Formula  Space group  System  Functional  Remark  Substitution energy [eV]
Ga₈Se₅S₃  P1  chlorine atom occupying a sulfur lattice site (ClS) (site 2 of 3), 1 out of 6  PBE+D3(BJ)  -  0.92
Ba₃Sr₃P₄O₁₆  C2/m  fluorine atom occupying an oxygen lattice site (FO) (site 1 of 6), 1 out of 16  PBEsol  -  2.46
NaSn5  P-421m  In substituting for Na, 1 in 4  MACE-MPA-0 (machine-learned potential)  -  0.63
1T-SnSe2  P-3m1  Sb substituting for Sn, 1 in 9  PBE  doubtful: it includes the strain energy of another functional's geometry  0.55